DFT results

[DFT-r2SCAN] SnO₂ [Ama2, #40] (remark: doubtful: two programs disagree under PBEsol): absorption index k at 193 nm = 0.307
[DFT-PBEsol] fergusonite LuNbO₄ (remark: doubtful): absorption index k at 193 nm = 0.952
[DFT-PBEsol] ordered LiAl₀.₅Ga₀.₅Se₂ [I4̄, #82]: absorption index k at 193 nm = 1.979
[DFT (LDA)] AsSeCl [P2₁/m, #11]: absorption index k at 193 nm = 1.858
[rev-vdW-DF2] YSeCl [Pmmn, #59]: absorption index k at 193 nm = 1.513
[DFT-PBEsol] MoCl3 [Pm-3m], at 1.5 GPa (remark: doubtful): absorption index k at 193 nm = 1.058
[DFT-r2SCAN] PtGe [P6₃/mmc, #194], at the lattice parameters of NiGe: absorption index k at 193 nm = 1.799
[DFT-PBEsol] Mg₂Al₂O₅ [P6₃/mmc, #194]: absorption index k at 193 nm = 0.359, static refractive index n(0) averaged over directions = 1.789, optical birefringence (extraordinary minus ordinary) = -0.036